Simulation summary

- La5Se4S (I4/mmm), (110) surface, 6.0 Å film: mBEEF (remark: doubtful: it includes the strain energy of another functional's geometry) surface energy γ 0.41 J m-2
- Ag1 In3 P2 Te2 (P-4m2), sulfur substitutional on phosphorus, 1 in 8: DFT (PBEsol) energy of substitution -0.06 eV
- In1 Pd3 (Pm-3m), platinum substitutional on indium, 25% Pt: DFT (r2SCAN) length of lattice vector a 3.981 Å, mean dopant-site bond length (CN = 12) 2.797 Å, change in average atomic volume -1.802 %
- In1 Sb1 Sn2 Te5 (P21), freestanding sheet, 2 layers: hybrid DFT (HSE06) ionisation energy 4.70 eV
- BaPb3 (R-3m), (0001) surface, 22.9 Å film: DFT (r2SCAN) mean nearest-neighbour distance 3.371 Å, z_max − z_min of the slab's atomic positions 20.06 Å, min. internuclear distance 3.175 Å
- Cs4 F12 Fe2 K1 Li1 (R-3m), manganese substitutional on iron, 1 in 4: hybrid DFT (HSE06) computed energy gap between occupied and unoccupied states 3.753 eV, net magnetic moment of the simulation cell (spin only) 19 Bohr magnetons, largest local spin magnetic moment μ_spin 4.238 Bohr magnetons
- Ba1 Ga1 Zn1 (11-20) surface (P63/mmc), 4.4 Å film: hybrid DFT (HSE06) (remark: doubtful: it includes the strain energy of another functional's geometry) surface energy γ 0.64 J m-2
- Al4 Ge1 Pt3 Sr2 (P-4m2), zinc substitutional on germanium, 1 in 4: DFT (r2SCAN) length of lattice vector a 4.396 Å, lattice constant c 10.35 Å, mean dopant-site bond length (CN = 4) 2.586 Å, change in average atomic volume 0.138 %
- Au2 Ca1 Mg1 (P4/mmm), neutral magnesium-site vacancy, 32-atom cell, from the pure elements: PET-MAD-S 1.6 (machine-learned potential) formation enthalpy 1.61 eV
- Co1 Pt2 (10-10) surface (P-62m), 18.9 Å film: DFT (LDA) density of states within about 0.2 eV of the Fermi energy 1.179 states/eV per atom, spin polarization near the Fermi level -57.17 %, largest local spin magnetic moment μ_spin 1.991 Bohr magnetons
- K2 Pb1 Se1 Te1 (P21/m): PBEsol+D3(BJ) hole eff. mass (directional harmonic avg.) 0.662 m0
- Co1 In2 Ni1 Sb2 (R3m): DFT (PBEsol) (remark: without LO-TO splitting) highest phonon wavenumber at q = 0 (without LO–TO splitting) 198 cm^-1
- Al1 Cu1 Pt1 (110) surface (F-43m), 8.2 Å film: vdW-DF-cx density of states within about 0.2 eV of the Fermi energy 0.390 states/eV per atom
- As4 Ga4 In1 Sb1 (100) surface (Imm2), 8.3 Å film: hybrid DFT (HSE06) computed bandgap 1.34 eV
- Ca5 O6 Zn1 (C2/m), sodium substitutional on calcium (site 3 of 3), 1 in 20: DFT (PBEsol) (remark: doubtful: the moment doesn't fit the electron count, so bands are partly filled on this k-mesh) computed widest gap in the density of states around E_F 3.507 eV, computed energy gap between occupied and unoccupied states 0.000 eV
- Ir2 Sn3 Ti3 (P-62m), scandium substitutional on titanium, 1 in 9: DFT (LDA) (remark: doubtful: it includes the strain energy of another functional's geometry) energy of substitution -0.47 eV
- Fe2 Ni5 Pd4 (C2/m): DFT (PBEsol) V/N 12.2 Å³/atom
- Pb2 S1 Se1 (Pm), bromine substitutional on sulfur (site 2 of 3), 1 in 6: hybrid DFT (HSE06) (remark: doubtful) energy of substitution 0.20 eV
- Ag1 Mg1 Pd1 Zr1 (F-43m), neutral silver on the zirconium site, 32-atom cell: DFT (r2SCAN) density of states within about 0.4 eV of the Fermi energy 0.601 states/eV per atom
- K3VO4 (I-42m), (100) surface, 8.3 Å film: DFT (PBEsol) computed bandgap 2.78 eV
- C1 La1 Sc1 (Pmmn): hybrid DFT (HSE06) (remark: doubtful: it includes the strain energy of another functional's geometry) formation energy -0.40 eV per atom
- Al1 La5 Mg4 (110) surface (P4/mmm), 10.9 Å film: hybrid DFT (HSE06) (remark: doubtful: it includes the strain energy of another functional's geometry) surface energy γ 0.83 J m-2
- As1 Ni1 Zn1 (001) surface (P4/nmm), 16.6 Å film: OFR2 density of states within about 0.2 eV of the Fermi energy 0.541 states/eV per atom
- Al1 B1 In1 P3 (P3m1), germanium substitutional on phosphorus (next to 1 B), 1 in 27: DFT (LDA) (remark: doubtful: it includes the strain energy of another functional's geometry) energy of substitution 2.03 eV